Within transition-state theory on HSE06-D3(BJ)//r2SCAN+rVV10 with a ωB97M-V cluster correction, the etch step (*O)Si(OH)3 + H2O(g) + H2O(g) → *OH + H2O(g) + Si(OH)4(g) (H2O breaking the last Si-O back bond, with a second H2O as the proton's relay; once the site has reacted with 2 H2O) on α-quartz SiO2(10-10) with 7.6 vicinal silanols per nm² (1.31 nm² cell) (remark: r2SCAN+rVV10 missed its lab check on barriers; a higher saddle may lie on the way; other bonds change too; the products lie above the transition state) is found to have a log10 of the forward rate constant (s⁻¹) at 25 °C, starting from the adsorbed reactant of -15.4, a log10 of the forward rate constant (s⁻¹) at 250 °C, starting from the adsorbed reactant of -3.9 and a log10 of the forward rate constant (s⁻¹) at 600 °C, starting from the adsorbed reactant of 2.2.
Within rev-vdW-DF2, the reaction Ru(PhEt)* + O* → Ru* + cyclo[C(CH2CH3)CH(O)CHCHCHCH]* on Ru(10-11) (PhEt: ethylbenzene) (remark: this method puts whole depositions too far uphill) is found to have a ΔE of reaction with adsorbates at infinite separation of 0.85 eV.
Within PBE0-D3(BJ) on r2SCAN+rVV10 geometries, the reaction Si-O + CH3OH → Si-OCH3 + H-O of one molecule with one Si-O bond in amorphous La2Si2O7 network (at one 1.63 Å bond picked for a low transition state and for a low product, with the attacked Si bonded to 4 O, and the leaving O to 1 Si and 2 La at angles of 100° and 130° to the bond) (remark: barely checked against measurements; a learned potential made the glass; other bonds change too; probably about 0.2 eV too low, to judge by coupled cluster on molecules; the search is unsure in glasses with a metal; the highest of 2 saddles; includes a lasting rearrangement of the glass) is found to have a relative TS energy ΔETS (w.r.t. the gas-phase reactant and guest-free glass) of 0.09 eV.
dissociation of adsorbed HI into adsorbed H and I on Si-terminated NiSi2(111) precovered with 6.9 I per nm² (cell cross-section 1.15 nm^2) was studied in harmonic transition-state theory on rev-vdW-DF2 (remark: this method missed its lab check on clean surfaces' barriers; an adsorbed state may be short-lived), where its log10 of the forward rate constant in s⁻¹ at 200 °C equals 7.3, its log10 of the forward rate constant in s⁻¹ at 300 °C equals 8.2 and its log10 of the forward rate constant in s⁻¹ at 400 °C equals 8.8.
Within r²SCAN, an O atom (bonded to 1 In and 2 Zn; to 2 In and 2 Zn without the defect; 3.13 Å from the defect) at interstitial H (charge -1; as a hydroxyl; nearest metals Zn at 2.5 Å, In at 2.7 Å, In at 2.9 Å, In at 2.9 Å and In at 3.1 Å) in amorphous oxide of In and Zn in the atomic ratio 5:1 (remark: such values missed their lab check; a learned potential made the glass; it may ionize in a larger cell; metals trap two of the electrons, and in HSE06 such forms are almost never as stable as charge +1; includes a lasting rearrangement of the glass) is found to have a ¹⁷O quadrupolar coupling constant C_Q of 3.72 MHz and a quadrupolar asymmetry of 0.24.
Within r²SCAN, an O atom (bonded to 2 Ga and 2 Zn; 3.46 Å from the defect) at an O vacancy with one H 3.9 Å away (charge -1; as H on metal; the missing O was bonded to 1 In, 2 Ga and 1 Zn; the metals nearest to the vacant site are Zn at 1.5 Å, Ga at 1.8 Å, Ga at 2.1 Å, Zn at 2.6 Å and In at 3.6 Å) in amorphous In-Ga-Zn oxide (In:Ga:Zn = 2:3:1) (remark: such values missed their lab check; a learned potential made the glass; metals trap two of the electrons, and in HSE06 such forms are almost never as stable as charge +1) is found to have a ¹⁷O quadrupolar coupling constant C_Q of -3.23 MHz and a quadrupolar asymmetry of 0.41.
IM2 along the aqueous-phase pathway for Si–N bond breaking by the OH⁻ anion in the Si(OH)3-NHSiH3 cluster model of silicon nitride (4 further explicit waters, etchant at 1 mol/L, associative path; at this point: adduct) was studied in B3LYP-D4/C-PCM, where its d(Si–N) for the bond to the leaving group equals 2.049 angstrom.
Within r2SCAN+rVV10, the reaction In-O + H2 → In-H + H-O of one molecule with one In-O bond in amorphous In2O3 network (at one 2.13 Å bond picked for a low transition state, with the attacked In bonded to 5 O, and the leaving O to 4 In at angles of 102°, 112° and 141° to the bond, at the transition state) (remark: a learned potential made the glass; other bonds change too; reducing the cations instead may be far more favourable) is found to have a net Bader charge of the indium atom under attack of 1.88 e, an AIM charge on the departing oxygen atom of -1.22 e, a partial charge (Bader) on the attacking H of the molecule of -0.11 e and a Bader effective charge of the H atom that undergoes transfer of 0.10 e.
Within ωB97M-V/SMD//B3LYP-D4 with no outer waters, the aqueous conversion of [Cu(NH3)2(H2O)4]³⁺ (octahedral, triplet) to [Cu(NH3)2(H2O)4]³⁺ (octahedral, singlet) (remark: not checked against measurements) is found to have a ΔG°(25 °C) of 9.3 kJ/mol.
Within HSE06 (relaxed in HSE06), O_i defect in amorphous In-Zn oxide, cation ratio In:Zn = 1:3 (site in which it sits as a peroxide ion with charge 0, the two O atoms having Zn neighbours at 1.94, 2.08, 2.15 Å and at 1.99, 2.14, 2.29 Å respectively) (remark: a learned potential made the glass; not checked against measurements, and a related check on crystals missed; one site in one model; includes a lasting rearrangement of the glass; a lower form of another sort isn't counted) is found to have an acceptor level (0/−) below Ec of -0.14 eV, a double acceptor level (−/2−) below Ec of 1.29 eV and a double acceptor level (−/2−) above Ev of 0.83 eV.
Within BEEF-vdW on rescaled rev-vdW-DF2 geometries, one I atom filling a single Ti vacancy 3.1 Å beneath the Si/Ti-terminated (210) facet of TiSi (b < c < a setting, I moves off the lattice site on relaxation) (remark: the same calculation in rev-vdW-DF2 missed its lab check on pure metals; metastable, as a structure with a displaced host atom lies lower) is found to have a substitutional formation energy E_f (μ_I from gaseous HI minus 1/2 H2, μ_Ti from bulk solid Ti) of 5.52 eV and a segregation energy relative to the equivalent site 5.1 Å below the surface (negative if this site is favored) of -1.06 eV.
Within RPBE//rev-vdW-DF2, the reaction Al(CH3CH(CH2)CH3)2(Me-amd)* → Al(CH3CH(CH2)CH3)2* + Me-amd* on Al/Cu-terminated θ-CuAl2(101) (Me-amd: N,N'-dimethylacetamidinate) (remark: the reactant is unbound in this method, so this means little) is found to have an activation barrier relative to the adsorbed reactant of 0.27 eV.
Within HSE06-D3(BJ)//r2SCAN+rVV10, the etch step *Ga + *NH2 + HF(g) + HF(g) → *Ga-F + HF(g) + NH3(g) (HF turning NH2 into NH3, with a second HF as the proton's relay) on slab of GaN(10-10) with one NH2 adsorbed at each top-layer Ga site and one H at each top-layer N site (supercell cross-section 0.99 nm²) (remark: not checked against measurements; a higher saddle may lie on the way; the saddle covers only a later part of the step; the saddle covers only part of the step) is found to have a barrier height above the first point on the reaction path of 1.00 eV, a transition state energy ETS referenced to the free reactants of -1.11 eV, a reverse activation energy relative to the adsorbed products of 0.64 eV and an overall activation barrier including desorption (largest uphill energy difference from any state to a later one) of 1.27 eV.
Within LAK on r2SCAN geometries, an H atom (neighbours Ga at 1.68 Å (which has 4 O), Ga at 1.79 Å (4 O); nearest O at 2.43 and 2.60 Å) at an O vacancy holding two H (charge +2; as one H on metal and a hydroxyl; the missing O was bonded to 3 Ga; nearest metals Ga at 1.9 Å, Ga at 2.0 Å, Ga at 2.1 Å, Zn at 3.0 Å and Ga at 3.1 Å) in amorphous oxide of Ga and Zn in the atomic ratio 5:1 (remark: such values missed their lab check, which had only other elements; a learned potential made the glass) is found to have a C_Q (e²qQ/h) of ²H of 0.073 MHz and a quadrupolar asymmetry of 0.35.
The ligand transfer F* + Ga(CH3)3 → CH3* + GaF(CH3)2, which hands CH3 to a top In atom (originally bonded to 6 F) on InF3(01-12) (1.17 nm² cell) was studied in r2SCAN+rVV10 (remark: not checked against measurements), where its energy of the most stable bound configuration located relative to reactants at infinite separation equals -1.95 eV and its reaction energy from the deepest bound state found to the separated products equals 2.23 eV.
Within optB88-vdW//rev-vdW-DF2, the decomposition of surface-bound N2H4 to surface-bound NH2NH and H on Ir(111) with 7.8 coadsorbed Cl atoms per nm² (cell cross-section 1.03 nm^2) (remark: the same calculation in rev-vdW-DF2 missed its lab check on clean surfaces' barriers; the layer rearranges into a higher form than its reference, and a lower one may exist; the barrier may be too high, as the path starts above the reactants' lowest state; the search may have missed a lower arrangement of the layer) is found to have an activation barrier relative to the adsorbed reactant of 1.69 eV.
Within r2SCAN+rVV10, rock salt Al0.75Sc0.25N with Mg on 4.17% of the cation sites and Hf on 4.17% of the cation sites (stress-free, one quasi-random Al32Sc12Hf2Mg2N48 cell) is found to have a mean Bader charge on Al atoms of 2.52 e, a mean Bader charge on Sc atoms of 1.89 e, a mean Bader charge on Mg atoms of 1.71 e, a mean Bader charge on Hf atoms of 2.42 e and a mean Bader charge on N atoms of -2.33 e.
Within HISS, the complex formed by a missing gallium atom and hydrogen in an interstitial position in β-gallia (Ga site, CN = 4 (O), d_avg = 1.84 Å, M = 2 μB (q = 0), 1 μB (q = -1), metastable at q = 0) (remark: one charge is never the lowest (negative U); the spin is unsure; from an extrapolated curve; such barriers missed their lab check, and real ones can be far lower) is found to have a classical electron capture barrier at charge 0 from the configuration coordinate diagram of 0.66 eV.
AlAs (F-43m) at 6.25% Cd occupancy of the Al site (1.4×10²¹ Cd atoms per cm³) (without spin-orbit coupling, periodic arrangement of neutral dopant atoms, undoped bulk r2SCAN cell dimensions) was studied in r²SCAN (remark: the same calculation in HSE06 missed its lab check), where its theoretical band-gap change ΔEg for jellium hole doping of the pure host to the same carrier concentration equals 0.049 eV, its hole effective mass from the plasma frequency (undoped host in jellium, same p) equals 0.583 m₀ and its unscreened ħω_p (undoped host, same hole concentration in jellium) equals 1.80 eV.
Within ωB97X-D3(BJ), the transition state of the gas-phase ligand exchange Hf(N(CH3)2)3Cp + BH3 → HfH(N(CH3)2)2Cp + BH2N(CH3)2 (step 2 of 2 on the singlet surface) is found to have an absolute value of the imaginary frequency of 45 cm-1, a Hf···B separation in the additional bonding contact between the reactants of 2.55 angstrom, a Mayer bond order for the additional inter-reactant Hf-B bond of 0.31, a Hf···H separation in the additional bonding contact between the reactants of 2.09 angstrom, a Mayer bond order for the additional inter-reactant Hf-H bond of 0.27 and a sum of Hirshfeld atomic charges Σq over the fragment from reactant 1 of 0.23 e.
Vacancy-mediated lanthanum diffusion in Ni2Al3 [P-3m1] (substitutional on the Ni site, paired with V_Ni) was studied in RPBE on r2SCAN geometries (remark: not checked against measurements; the host rearranges differently round the pair and the lone vacancy; in the lowest pair an atom of Al has filled the Ni vacancy and left its own site empty), where its solute–vacancy binding energy (positive = attractive) equals 1.05 eV.
Pd on Ga's site in zinc-blende GaAs [F-43m] (charge 0, spin 3/2, about Td symmetry, nucleus: Pd with 4 As at 2.45 to 2.46 Å, part of the defect and with the most spin) was studied in r2SCAN on HSE06 geometries (remark: the ground state is unsure), where its local spin population from Voronoi analysis equals 0.850 electrons.
Within r2SCAN+rVV10, anatase-phase TiO2 with antimony substituting for 4 of the titanium atoms and 1 titanium vacancy in 12 formula units (stress-free, lowest-energy arrangement identified) (remark: this method missed its lab check; the rutile cell can't hold a distortion that may lower it; these methods wrongly put other TiO2 phases below rutile) is found to have a ΔE_tot w.r.t. the rutile-type phase of 70.2 meV per formula unit.
boron and yttrium co-doped zinc blende AlN, 8.33 at.% B and 8.33 at.% Y on the cation sublattice (cell and ions relaxed to zero stress, single Al40B4Y4N48 SQS cell) was studied in HSE06 on r2SCAN+rVV10 geometries (remark: not checked against measurements), where its energy relative to the wurtzite-type (B4) structure equals 56.1 meV per formula unit.